r²SCAN run on NbRuCoPt (Pmmm) finished: a-axis length = 3.742 Å, cell length b = 3.771 Å, length of lattice vector c = 3.956 Å, D_calc = 13.33 g/cm³, mean distance to the closest neighbouring atom = 2.656 Å, min. Nb–1NN distance = 2.656 Å
LDA run on Rb2InAsBr6 (R-3) finished: V/N = 33 Å³/atom
r²SCAN-L run on IrCo₈ (I4/mmm), at 8 GPa finished: calculated band-gap energy = 0.0 eV
OFR2 run on LaPtPdIn₂ (P4/nmm) (remark: doubtful) finished: N(E) within ~0.2 eV of EF = 0.679 states/eV per atom